| crystal | space group | system | functional | remark | result |
|---|---|---|---|---|---|
| Li2GeTe3 | C2/m | - | r2SCAN+rVV10 | with most of the surface rearranged | area-averaged γ of the equilibrium crystal shape (ECS) 0.11 J/m2; Wulff area fraction of the main facet family 69 %; degree of flatness of the equilibrium particle shape 1.14; equilibrium crystal shape (ECS) elongation 1.61; particle sphericity from the Wulff construction 0.834; 5 nm particle formation energy -0.456 eV atom⁻¹ |
| MnFe3Si4 | R3 | - | PBEsol | - | area-averaged γ of the equilibrium crystal shape (ECS) 2.634 J/m2; degree of flatness of the equilibrium particle shape 1.03; equilibrium crystal shape (ECS) elongation 1; particle sphericity from the Wulff construction 0.97; 5 nm particle formation energy -0.374 eV atom⁻¹ |
| SnNb4C3 | P63/mmc | - | PBEsol | - | area-averaged γ of the equilibrium crystal shape (ECS) 2.01 J/m2; Wulff area fraction of the main facet family 38.1 %; degree of flatness of the equilibrium particle shape 1.18; equilibrium crystal shape (ECS) elongation 1; particle sphericity from the Wulff construction 0.93; 5 nm particle formation energy -0.377 eV atom⁻¹ |
| Sc3O | P6322 | face: (0 0 1) | PBEsol | - | area-averaged γ of the equilibrium crystal shape (ECS) 1.30 J/m2; degree of flatness of the equilibrium particle shape 1; equilibrium crystal shape (ECS) elongation 1.1; particle sphericity from the Wulff construction 0.96; 5 nm particle formation energy -1.344 eV atom⁻¹; area fraction of {001} facets in the Wulff shape 6.1 % |
| Zn5Zr3 | P4/mmm | - | r2SCAN+rVV10 | - | area-averaged γ of the equilibrium crystal shape (ECS) 1.719 J/m2; Wulff area fraction of the main facet family 31 %; degree of flatness of the equilibrium particle shape 1.14; equilibrium crystal shape (ECS) elongation 1; particle sphericity from the Wulff construction 0.94; 5 nm particle formation energy 0.001 eV atom⁻¹ |
| LaCu5Si3 | Pnma | - | r2SCAN | - | area-averaged γ of the equilibrium crystal shape (ECS) 1.246 J/m2; Wulff area fraction of the main facet family 39 %; degree of flatness of the equilibrium particle shape 1.05; equilibrium crystal shape (ECS) elongation 1.06; particle sphericity from the Wulff construction 0.95; 5 nm particle formation energy -0.173 eV atom⁻¹ |
| Ti3GeN | Cmcm | - | r2SCAN+rVV10 | - | area-averaged γ of the equilibrium crystal shape (ECS) 2.27 J/m2; Wulff area fraction of the main facet family 51 %; degree of flatness of the equilibrium particle shape 1.02; equilibrium crystal shape (ECS) elongation 1.18; particle sphericity from the Wulff construction 0.91; 5 nm particle formation energy -1.059 eV atom⁻¹ |
| YFeB4 | Pbam | - | r2SCAN | - | area-averaged γ of the equilibrium crystal shape (ECS) 2.268 J/m2; Wulff area fraction of the main facet family 38 %; degree of flatness of the equilibrium particle shape 1.08; equilibrium crystal shape (ECS) elongation 1.02; particle sphericity from the Wulff construction 0.92; 5 nm particle formation energy -0.409 eV atom⁻¹ |
| Ga2TcSc3 | P-3m1 | - | r2SCAN | - | area-averaged γ of the equilibrium crystal shape (ECS) 1.79 J/m2; Wulff area fraction of the main facet family 19 %; degree of flatness of the equilibrium particle shape 1.01; equilibrium crystal shape (ECS) elongation 1; particle sphericity from the Wulff construction 0.97; 5 nm particle formation energy -0.381 eV atom⁻¹ |
| ZrLu2O5 | C2/c | - | r2SCAN | - | area-averaged γ of the equilibrium crystal shape (ECS) 1.34 J/m2; Wulff area fraction of the main facet family 36 %; degree of flatness of the equilibrium particle shape 1.15; equilibrium crystal shape (ECS) elongation 1; particle sphericity from the Wulff construction 0.914; 5 nm particle formation energy -3.614 eV atom⁻¹ |
| CoAs (cobalt arsenide) | Pnma | - | PBEsol | - | area-averaged γ of the equilibrium crystal shape (ECS) 1.20 J/m2; Wulff area fraction of the main facet family 35 %; degree of flatness of the equilibrium particle shape 1.1; equilibrium crystal shape (ECS) elongation 1; particle sphericity from the Wulff construction 0.93; 5 nm particle formation energy -0.241 eV atom⁻¹ |
| MoScO4 | C2/m | - | r2SCAN | - | area-averaged γ of the equilibrium crystal shape (ECS) 1.03 J/m2; Wulff area fraction of the main facet family 23 %; degree of flatness of the equilibrium particle shape 1.13; equilibrium crystal shape (ECS) elongation 1.207; particle sphericity from the Wulff construction 0.93; 5 nm particle formation energy -2.714 eV atom⁻¹ |